DFT results

WP4 [C2/c]
functional: PET-MAD-S 1.6 (machine-learned potential)
shear modulus (Hill average): 100.7 GPa
Young's modulus (Hill average): 243.6 GPa
Poisson's ratio (Hill average): 0.209
longitudinal speed of sound in a polycrystal: 6.611 km/s
transverse speed of sound in a polycrystal: 4.008 km/s
elastic Debye temperature: 520.1 K

Y3Ni2Ag [P4/mmm]
functional: PET-OMat-S (machine-learned potential)
shear modulus (Hill average): 31.06 GPa
Young's modulus (Hill average): 82.05 GPa
elastic constant C11: 122.3 GPa
elastic constant C12: 56.61 GPa
elastic constant C13: 52.77 GPa
elastic constant C33: 118.0 GPa

HgZn3S3Te [P3m1]
functional: PET-OMAD-S+D3(BJ) (machine-learned potential)
shear modulus (Hill average): 17.81 GPa
Young's modulus (Hill average): 49.06 GPa
elastic constant C11: 87.31 GPa
elastic constant C12: 52.10 GPa
elastic constant C13: 48.68 GPa
elastic constant C33: 134.0 GPa

PtNiCu2 [P4/mmm]
functional: EAM (force field)
shear modulus (Hill average): 58.96 GPa
Young's modulus (Hill average): 159.5 GPa
elastic constant C11: 229.3 GPa
elastic constant C12: 172.0 GPa
elastic constant C13: 154.8 GPa
elastic constant C33: 208.1 GPa

MgBi2F8 [C2/m]
functional: PET-MAD-S 1.6+D3(BJ) (machine-learned potential)
shear modulus (Hill average): 31.24 GPa
Young's modulus (Hill average): 82.45 GPa
highest zone-centre vibration of the computed cell: 536.8 cm⁻¹
Poisson's ratio (Hill average): 0.319

Ti3RhCo2 [P4/mmm]
functional: r²SCAN
remark: doubtful
shear modulus (Hill average): 77.79 GPa
Young's modulus (Hill average): 203.5 GPa
elastic constant C11: 263.2 GPa
elastic constant C12: 137.7 GPa
elastic constant C13: 124.9 GPa
elastic constant C33: 289.7 GPa

Hf4InC2As [P-6m2]
functional: MACE-MPA-0 (machine-learned potential)
shear modulus (Hill average): 85.12 GPa
Young's modulus (Hill average): 213.9 GPa
elastic constant C11: 249.8 GPa
elastic constant C12: 93.30 GPa
elastic constant C13: 95.21 GPa
elastic constant C33: 249.6 GPa

MnFeB2 [Amm2]
functional: MACE-MPA-0 (machine-learned potential)
shear modulus (Hill average): 189.8 GPa
Young's modulus (Hill average): 437.4 GPa
Poisson's ratio (Hill average): 0.153
longitudinal speed of sound in a polycrystal: 8.098 km/s
transverse speed of sound in a polycrystal: 5.184 km/s
elastic Debye temperature: 855.6 K

Ag2SiSe2Te [Cmc21]
functional: PBEsol
shear modulus (Hill average): 15.59 GPa
Young's modulus (Hill average): 42.63 GPa
Poisson's ratio (Hill average): 0.367
longitudinal speed of sound in a polycrystal: 3.617 km/s
transverse speed of sound in a polycrystal: 1.656 km/s

Ba2InRh3O8 [R3m]
functional: PBEsol
shear modulus (Hill average): 22.75 GPa
Young's modulus (Hill average): 64.25 GPa
elastic constant C11: 206.5 GPa
elastic constant C12: 101.0 GPa
elastic constant C13: 74.42 GPa
elastic constant C33: 188.2 GPa

Ca4MgZnO6 [C2/m]
functional: rigid-ion Morse (force field)
shear modulus (Hill average): 59.36 GPa
Young's modulus (Hill average): 154.7 GPa
highest zone-centre vibration of the computed cell: 630.4 cm⁻¹
energy of mixing from Ca2ZnO3 and Ca2MgO3 in the P-3m1 structure: 0.222 meV/atom
Poisson's ratio (Hill average): 0.303
longitudinal speed of sound in a polycrystal: 7.298 km/s

t-LaVO4
functional: r²SCAN
shear modulus (Hill average): 35.80 GPa
Young's modulus (Hill average): 97.47 GPa
elastic constant C11: 201.9 GPa
elastic constant C12: 37.14 GPa
elastic constant C13: 79.00 GPa

Hg3Zn2Te5 [Imm2]
functional: PET-MAD-S 1.6 (machine-learned potential)
shear modulus (Hill average): 16.45 GPa
Young's modulus (Hill average): 43.71 GPa
Poisson's ratio (Hill average): 0.329
longitudinal speed of sound in a polycrystal: 3.034 km/s
transverse speed of sound in a polycrystal: 1.532 km/s
elastic Debye temperature: 160.3 K

CdSbSe3 [R-3]
functional: LDA
shear modulus (Hill average): 13.95 GPa
Young's modulus (Hill average): 36.32 GPa
elastic constant C11: 78.19 GPa
elastic constant C12: 29.52 GPa
elastic constant C13: 14.98 GPa

Li2ZrP2 [P-3m1]
functional: HSE06
shear modulus (Hill average): 54.60 GPa
Young's modulus (Hill average): 130.4 GPa
elastic constant C11: 155.9 GPa
elastic constant C12: 38.61 GPa
elastic constant C13: 34.27 GPa
elastic constant C33: 119.1 GPa

Rh2AgCu3 [P4/mmm]
functional: HSE06
remark: doubtful
shear modulus (Hill average): 42.73 GPa
Young's modulus (Hill average): 116.6 GPa
elastic constant C11: 186.5 GPa
elastic constant C12: 121.7 GPa
elastic constant C13: 127.2 GPa
elastic constant C33: 161.4 GPa